compound	system	theory	remark	preferred charge state for a Fermi level at the Ge valence-band edge [e]	stable defect charge at the n-type limit of the Ge gap (EF = E_CBM) [e]
interstitial H near the Al2O3/Ge(001) interface	0.9 Å into the amorphous Al2O3 from interface 1, the upper (001) face of Ge against Al2O3, bonded to 1 O at charge +1, bonded to 1 O at charge -1	HISS	one site in one model; shallow levels aren't counted; includes a wider rearrangement of the stack; the H stays a proton, with its electrons on the stack's own atoms	1	-1
germanium vacancy close to the Ge(001)/GeO2 interface	3.5 Å into the Ge from interface 1, at a site bonded to 4 Ge	DFT (r2SCAN)	one site in one model; shallow levels aren't counted; a nearby site is lower; a lower state of another sort isn't counted	-1	-2